{"compound": "wurtzite GaN", "space_group": "P63mc", "system": "B on Ga's site next to a vacancy of Ga, charge -1, spin 1, about C1 symmetry, nucleus: Ga with 4 N at 1.92 to 1.99 Å, 3.62 Å from the atom with the most spin", "method": "r²SCAN on HSE06 geometries", "remark": "the isotropic part lacks core polarization; in a test radical the isotropic part was over 25% off the all-electron value", "isotropic hyperfine parameter a(⁶⁹Ga) [MHz]": -53.7, "⁶⁹Ga anisotropic hyperfine parameter b (A∥ = a + 2b) [MHz]": 0.49}